Calculated properties

Crystal	Space group	Case	Method	Remark	Total magnetic moment per atom [Bohr magnetons per atom]
trigonal IrNiCu	P3m1, #156	in the unit cell of CoNiCu	DFT-LDA	-	0.00
tetragonal Y₂TiNbGe₂	P4̄m2, #115	-	GGA-PBEsol	doubtful: two programs disagree under PBEsol	0.10
cubic Hf₂MnRu	Fm3̄m, #225	in the unit cell of Ta₂MnRu	HSE12	-	0.02
cubic Co₃NiRu₄	Im3̄m, #229	in the unit cell of Co₃NiMn₄	HSE	-	1.97
tetragonal Mn₂Fe₄Al₃In₃	I4/mmm, #139	-	PBEsol+SOC	-	0.98
orthorhombic Fe₈SbAs₂P	Imm2, #44	-	r²SCAN	-	1.82
triclinic MoN₂F₄	P1̄, #2	4 GPa	N12-SX	-	0.29
tetragonal YFe₂GeSi	I4mm, #107	under biaxial strain of -0.75% in the (001) plane	HSE	doubtful: the run may have ended in a false, metastable or unconverged electronic or spin state	0.50